Relaxed structures from a DFT study of these cases:
- interstitial P in NiSi (Pnma)
- a neutral Ni vacancy in NiSi (Pnma)
- P trapped at a vacancy of Ni in NiSi (Pnma)
- a neutral Si vacancy in NiSi (Pnma)
- P trapped at a vacancy of Si in NiSi (Pnma)
- P migration by the interstitial mechanism in NiSi (Pnma); at rest P takes a site of Si and pushes that atom out

They can include metastable forms, forms that only their symmetry keeps from distorting, and reference structures, such as a clean host or a free molecule. Many lattices were held, and may come from another functional. Learned potentials proposed many of the starting structures, and made any amorphous part.

A supercell (48 Ni, 1 P and 48 Si atoms), relaxed in r2SCAN:
97
Lattice="0 0 -11.1441 0 -10.0322 -5.572 -10.2128 0 -5.572" pbc="T T T"
Ni -10.144 -9.183 -21.222
Si -9.261 -9.189 -19.044
Si -9.261 -5.849 -19.025
Ni -7.69 -7.524 -18.453
Ni -5.179 -7.522 -17.776
Si -6.749 -9.214 -17.196
Si -6.758 -5.836 -17.194
Si -8.529 -7.513 -16.253
Si -3.504 -7.543 -16.27
Si -8.574 -4.166 -16.252
Si -8.567 -0.854 -16.251
Ni -5.085 -9.189 -15.67
Ni -10.134 -9.137 -15.706
Ni -10.143 -5.882 -15.657
Ni -5.09 -5.84 -15.667
Ni -10.172 -2.506 -15.63
Ni -7.611 -9.202 -14.993
Ni -2.545 -5.923 -14.994
Ni -7.603 -5.826 -14.995
Ni -7.607 -2.509 -14.972
Ni -2.514 -9.15 -14.944
Si -6.038 -7.51 -14.413
Si -0.895 -7.531 -14.377
Si -5.998 -4.159 -14.387
Si -6.004 -0.864 -14.366
Si -4.233 -9.155 -13.505
Si -9.259 -5.867 -13.478
Si -4.224 -5.858 -13.464
Si -9.246 -9.19 -13.433
Si -9.299 -2.511 -13.445
Si -4.044 -2.505 -13.401
Ni -7.688 -7.524 -12.873
Ni -2.603 -7.516 -12.878
Ni -7.682 -4.16 -12.874
Ni -7.692 -0.861 -12.872
Ni -2.635 -4.346 -12.758
Ni -2.637 -0.656 -12.758
Ni -5.177 -7.524 -12.205
Ni -0.006 -7.52 -12.199
Ni -0.049 -4.181 -12.177
Ni -5.141 -4.148 -12.191
Ni -5.142 -0.869 -12.18
Si -6.753 -9.206 -11.611
Si -1.619 -9.142 -11.63
Si -6.747 -5.832 -11.618
Si -6.754 -2.507 -11.586
Si -1.625 -5.918 -11.538
Si -1.713 -2.507 -11.459
Si -8.533 -7.542 -10.675
Si -3.499 -7.486 -10.701
Si -8.589 -4.168 -10.665
Si -8.589 -0.845 -10.674
Si -3.479 -4.216 -10.614
Si -3.479 -0.802 -10.61
Ni -5.063 -9.232 -10.089
Ni -10.131 -5.912 -10.133
Ni -5.084 -5.855 -10.091
Ni -5.064 -2.51 -10.081
Ni -7.597 -9.225 -9.416
Ni -2.552 -9.13 -9.428
Ni -2.517 -5.896 -9.379
Ni -7.607 -5.848 -9.42
Ni -7.639 -2.5 -9.413
Ni -2.521 -2.506 -9.353
Si -6.029 -7.538 -8.841
Si -0.902 -7.516 -8.804
Si -6.035 -4.175 -8.839
Si -0.889 -4.215 -8.838
Si -6.022 -0.835 -8.832
Si -0.902 -0.803 -8.824
Si -4.234 -9.192 -7.876
Si -4.225 -5.882 -7.907
Si -9.257 -2.504 -7.878
Si -4.218 -2.521 -7.894
Ni -2.6 -4.256 -7.38
Ni -2.603 -7.546 -7.306
Ni -7.705 -4.16 -7.311
Ni -7.691 -0.855 -7.301
Ni -2.603 -0.773 -7.334
Ni -0.012 -7.516 -6.622
Ni -5.175 -4.182 -6.649
Ni -0.019 -4.25 -6.634
Ni -5.132 -0.825 -6.635
Ni -0.036 -0.772 -6.631
Si -1.479 -2.537 -6.393
Si -1.63 -5.893 -6.054
Si -1.624 -9.123 -5.956
Si -6.725 -2.507 -6.008
Si -3.469 -4.352 -5.232
P -3.458 -0.635 -5.235
Ni -0.039 -2.488 -4.553
Ni -5.01 -2.516 -4.472
Si -2.615 -2.45 -4.264
Si -0.931 -4.47 -3.231
Si -0.901 -0.511 -3.186
Ni -1.357 -2.495 -2.484
Ni -0.05 -0.83 -1.017

A supercell (48 Ni, 1 P and 48 Si atoms), relaxed in r2SCAN:
97
Lattice="0 0 -11.1441 0 -10.0322 -5.572 -10.2128 0 -5.572" pbc="T T T"
Ni -10.139 -9.18 -21.226
Si -9.267 -9.203 -19.037
Si -9.261 -5.854 -19.022
Ni -7.7 -7.529 -18.444
Ni -5.178 -7.519 -17.774
Si -6.743 -9.216 -17.194
Si -6.76 -5.841 -17.19
Si -3.496 -7.558 -16.277
Si -8.564 -4.167 -16.255
Si -8.566 -0.853 -16.254
Si -8.535 -7.514 -16.248
Ni -5.081 -9.19 -15.659
Ni -10.136 -9.142 -15.709
Ni -10.141 -5.874 -15.654
Ni -5.097 -5.872 -15.661
Ni -10.167 -2.511 -15.642
Ni -7.614 -9.203 -14.994
Ni -2.541 -5.957 -14.987
Ni -7.606 -5.828 -14.989
Ni -7.588 -2.507 -14.985
Ni -2.511 -9.152 -14.94
Si -6.043 -7.528 -14.398
Si -0.887 -7.535 -14.375
Si -5.984 -4.159 -14.399
Si -5.985 -0.85 -14.396
Si -4.198 -9.185 -13.463
Si -4.231 -5.867 -13.47
Si -9.267 -5.847 -13.465
Si -9.28 -2.509 -13.479
Si -9.263 -9.197 -13.446
Si -4.056 -2.509 -13.396
Ni -7.7 -7.522 -12.873
Ni -2.599 -7.5 -12.876
Ni -7.677 -4.155 -12.886
Ni -7.68 -0.862 -12.886
Ni -2.639 -4.356 -12.763
Ni -2.637 -0.659 -12.762
Ni -5.18 -7.527 -12.205
Ni -0.011 -7.527 -12.197
Ni -5.139 -4.159 -12.193
Ni -0.045 -4.186 -12.173
Ni -5.138 -0.857 -12.193
Si -6.764 -9.204 -11.614
Si -1.634 -9.153 -11.637
Si -6.747 -5.83 -11.622
Si -6.746 -2.506 -11.601
Si -1.621 -5.913 -11.533
Si -1.714 -2.507 -11.464
Si -8.538 -7.536 -10.676
Si -3.497 -7.492 -10.709
Si -8.583 -4.176 -10.685
Si -8.581 -0.843 -10.686
Si -3.483 -4.221 -10.617
Si -3.481 -0.795 -10.617
Ni -5.098 -9.175 -10.088
Ni -10.133 -5.905 -10.138
Ni -5.081 -5.859 -10.087
Ni -10.208 -2.504 -10.115
Ni -5.072 -2.508 -10.091
Ni -7.605 -9.218 -9.415
Ni -2.541 -9.089 -9.414
Ni -2.515 -5.896 -9.37
Ni -7.61 -5.844 -9.42
Ni -7.637 -2.507 -9.424
Ni -2.533 -2.507 -9.378
Si -0.896 -4.207 -8.857
Si -0.897 -0.808 -8.857
Si -6.04 -7.517 -8.821
Si -0.889 -7.509 -8.799
Si -6.029 -4.176 -8.841
Si -6.031 -0.834 -8.842
Si -4.233 -9.185 -7.896
Si -4.202 -5.865 -7.889
Si -9.249 -2.509 -7.878
Si -4.231 -2.509 -7.907
Ni -2.575 -4.184 -7.35
Ni -2.6 -7.55 -7.302
Ni -7.7 -4.165 -7.313
Ni -7.7 -0.85 -7.31
Ni -2.576 -0.838 -7.347
Ni -5.167 -4.178 -6.65
Ni -0.011 -7.518 -6.624
Ni -0.048 -4.202 -6.64
Ni -5.166 -0.833 -6.65
Ni -0.048 -0.809 -6.641
P -1.47 -2.508 -6.276
Si -1.631 -5.893 -6.064
Si -1.617 -9.133 -5.959
Si -6.721 -2.505 -6.015
Si -3.495 -4.402 -5.204
Si -3.496 -0.616 -5.199
Ni -4.983 -2.503 -4.491
Si -2.592 -2.513 -4.273
Si -0.938 -4.487 -3.221
Si -0.939 -0.529 -3.218
Ni -1.345 -2.51 -2.478
Ni -0.047 -0.833 -1.026
